With r²SCAN+rVV10, we obtain for Bi2OSe2 (No. 129) a volume of 24 Å³ per atom.

Calculations on a neutral vacancy on the aluminum sublattice in AlRb6Sb3 (No. 11) with r²SCAN+rVV10 yield a change of the net moment by a vacancy of 0.00 μB.

Calculations on a (0 1 0)-oriented surface of brownmillerite In2Sr2O5 with r²SCAN+rVV10 (remark: about 1.2 eV less on a face of like energy) yield a semilocal electron affinity of 4.28 eV and a semilocal ionisation energy of 5.70 eV.

Calculations on SnHgAg2SeS3 (No. 8) with HSEsol yield a calculated least direct gap of 0.73 eV, a density of 5.98 g/cm³ and an energy above competing phases of 6 meV/atom.

With G₀W₀@r²SCAN (with r²SCAN's spin-orbit coupling added), we obtain for HfGeSe3 (No. 62) a calculated excess of the least direct gap over the band gap by G0W0 with spin-orbit coupling of 0.00 eV.

Calculations on ZnBiRbTe3 (No. 63) with HSE06+D3 yield a calculated least direct gap of 1.13 eV, a calculated band gap with spin-orbit coupling of 0.40 eV, a density of 6.36 g/cm³ and an energy above competing phases of 3 meV/atom.

Calculations on a (1 -1 1)-oriented surface of BiNiO5As (No. 2) with r²SCAN+U+rVV10 yield a surface energy of 0.9 J/m².

With DFT (r2SCAN), we obtain for CaY2Te4 (P2/m) a volume of 35 Å³ per atom.

Calculations on a (1 0 0)-oriented surface of Rh2Y5Te2 (No. 64) with DFT (r2SCAN) yield a work function of 3.7 eV.

With r²SCAN+rVV10, we obtain for Th3P4-type La3Te4 a density of 6.84 g/cm³, an energy above competing phases of 1 meV/atom, a cohesive energy of 5.11 eV/atom and a states at Fermi level of 0.89 per eV per atom.

With DFT (r2SCAN), we obtain for a (1 0 0)-oriented surface of HfHgLi2F8 (No. 82) a surface energy of 0.5 J/m².

Calculations on In2CuPd3Mn2 (No. 160) with DFT (r2SCAN) yield a volume of 16 Å³ per atom.

Calculations on CrMn4Co10Si5 (R-3m) with DFT (r2SCAN) yield an energy of the cheapest swap of two unlike atoms of -0.01 eV.

Calculations on La2BaO2 (No. 164) with DFT (r2SCAN) yield a magnetic moment of 0.0 μB per atom.

With DFT (PBEsol), we obtain for a neutral vacancy on the platinum sublattice in PtBa (No. 194) a change of the net moment by a vacancy of 0.00 μB.

Calculations on wolframite-type MoMnO4 (No. 13) with r²SCAN+U yield a free energy of adsorbed OH of 1.21 eV, an overpotential of oxygen evolution of 0.94 V, a free energy of the step from OH to O of 2.17 eV and a distance from 1.6 eV of the free energy of the step from OH to O of 0.57 eV.